r2SCAN meta-GGA predicts that YMgAuO3 [P21/c] has a formation enthalpy of -2.51 eV/atom.
r²SCAN+U predicts that Fe3VO6 [Ibca] has a formation enthalpy of -1.88 eV/atom.
r²SCAN+rVV10 predicts that Pr2Cd3Sb4 [Pm] (no spin) has a formation enthalpy of -0.63 eV/atom.
r²SCAN+U gives NiHf2O5 [P-1] a formation enthalpy of -3.19 eV/atom.
r²SCAN+rVV10 gives Mn4Rh3Pt [I4/mmm] a formation enthalpy of -0.50 eV/atom.
r2SCAN meta-GGA predicts that CaMg5Bi3 [P2/m] has a formation enthalpy of -0.44 eV/atom.
r2SCAN meta-GGA predicts that Y3CrN5 [P4/nmm] (no spin) has a formation enthalpy of -1.37 eV/atom.
r2SCAN meta-GGA predicts that BaBiSnF7 [P21/c] has a formation enthalpy of -3.04 eV/atom.
r²SCAN+rVV10 gives Cu2Se [P41212] a formation enthalpy of -0.04 eV/atom. Experiment gives Cu2Se (phase not stated) a formation enthalpy of -59.4 kJ/mol (298 K).
r²SCAN+rVV10 gives MgAgBi [F-43m] a formation enthalpy of -0.06 eV/atom.
r²SCAN+U predicts that NaTlRhMo2O3(PO4)3 [P-1] has a formation enthalpy of -2.07 eV/atom.
r2SCAN meta-GGA predicts that NbInSn [Ama2] has a formation enthalpy of -0.11 eV/atom.
r2SCAN meta-GGA predicts that CrNi2Ga2 [Cmmm] has a formation enthalpy of -0.26 eV/atom.
r²SCAN+rVV10 gives Au2IrWSe6 [Pm] a formation enthalpy of -0.24 eV/atom.
r²SCAN+rVV10 gives ScNiZn3Bi4 [Pm] a formation enthalpy of -0.21 eV/atom.
r²SCAN+rVV10 gives Pr6CoBr10 [P-1] a formation enthalpy of -1.77 eV/atom.